PBEsol run on uncharged 180° domain wall in an NbOI2-type monolayer of NbOBr2, at +4% strain along the metal-oxygen chain axis with the other axis held, started between two pairs of chains, two walls per 2 cells (remark: not checked against measurements; the wall may be at a saddle, and functionals differ widely) finished: domain wall energy (negative if stripe domains are favored) = 1.15 meV/Å, polar displacement ratio u_max/u_0 (peak between walls over uniform layer) = 1